Computed values

rhombohedral CrF6Mg [R-3]
functional: HSE06 hybrid DFT
formation enthalpy: -3.0 eV atom⁻¹

orthorhombic Ir2Pd3RuZn6 [Cmmm]
functional: vdW-DF-C09
remark: doubtful: it includes the strain energy of another functional's geometry
formation enthalpy: -0.3 eV atom⁻¹

trigonal CaO6SW [P3]
functional: r2SCAN meta-GGA
formation enthalpy: -2.2 eV atom⁻¹

ZrTaSn2S8 [C2/m]
functional: PET-MAD-S 1.6 (machine-learned potential)
formation enthalpy: -1.0 eV atom⁻¹

Ag3Cu [P4/mmm]
functional: DFT-LDA
remark: doubtful: it includes the strain energy of another functional's geometry
formation enthalpy: 0.1 eV atom⁻¹

orthorhombic Al3PtTiW [Amm2]
functional: OFR2
formation enthalpy: -0.5 eV atom⁻¹

monoclinic CdSSeTeZn2 [Cm]
functional: WC
remark: doubtful: it includes the strain energy of another functional's geometry
formation enthalpy: -0.5 eV atom⁻¹

CaRu2Al3 [P4/mmm]
functional: DFT (PBEsol)
formation enthalpy: -0.5 eV atom⁻¹

hexagonal AlAsN2Zr4 [P-6m2]
functional: r2SCAN meta-GGA
formation enthalpy: -1.4 eV atom⁻¹

chalcopyrite silver aluminum disulfide
functional: DFT-LDA
formation enthalpy: -0.9 eV atom⁻¹

trigonal GaIn2N4Y [P3m1]
functional: r2SCAN meta-GGA
formation enthalpy: -0.5 eV atom⁻¹

trigonal Hf2S6Si [P-31m]
functional: rev-vdW-DF2
formation enthalpy: -1.3 eV atom⁻¹

trigonal CNbSnTa [P-3m1]
functional: r2SCAN+SOC
formation enthalpy: -0.5 eV atom⁻¹

rhombohedral Al2B2GaSb5 [R3m]
functional: DFT (PBEsol)
formation enthalpy: 0.2 eV atom⁻¹

MgYSn2 [P4/mmm]
functional: SCAN
formation enthalpy: -0.6 eV atom⁻¹

hexagonal CFNaO3Sr [P-6m2]
functional: MS2
formation enthalpy: -2.3 eV atom⁻¹